Compound; Space group; Method; Remark; Result
K2PdS2; Immm, no. 71; optB86b-vdW; -; calculated bandgap 1.05 eV
Rb3SbSe4; I-43m, no. 217; DFT-HSE06; -; calculated bandgap 2.57 eV
Ta3Ni5; P4/mmm, no. 123; DFT-PBE; -; "calculated density 12.75 g cm⁻³; formation energy ΔE_cp relative to the most competing phases 64 meV atom⁻¹; cohesive energy per atom 6.29 eV/atom; Fermi-level density of states 0.90 per eV per atom"
ZrBe; Cmcm, no. 63; DFT-PBE; -; average volume per atom 16.1 Å^3/atom
Cs3TeI; Pnma, no. 62; DFT-PBE; -; average volume per atom 59.4 Å^3/atom
Sm6MoTe2; P-62m; DFT-r2SCAN; 4f moments left out; magnetic moment 0.19 μB/atom
Mg2Cu2ZnSi; Cmcm, no. 63; DFT-r2SCAN; -; magnetic moment 0.00 μB/atom
KErBr4; P2/c, no. 13; DFT-r2SCAN; -; "calculated density 3.93 g cm⁻³; formation energy ΔE_cp relative to the most competing phases 21 meV atom⁻¹"